First-principles data

An Ag-for-W substitution ($\mathrm{Ag_{W}}$) in 2H-tungsten diselenide (P6$_{3}$/mmc, No. 194) (in the growth that favours it most, with chemical potentials relative to the elements of -0.16 eV for Ag and -1.74 eV for W) was studied in r²SCAN+rVV10 with HSE06 band edges (remark: not checked against measurements), where its E$_{f}$(q = +1, E$_{F}$ = E$_{VBM}$) equals 3.54 eV, its E$_{f}$(q = -2, E$_{F}$ = E$_{VBM}$) equals 5.62 eV and its E$_{f}$(q = -3, E$_{F}$ = E$_{VBM}$) equals 7.25 eV.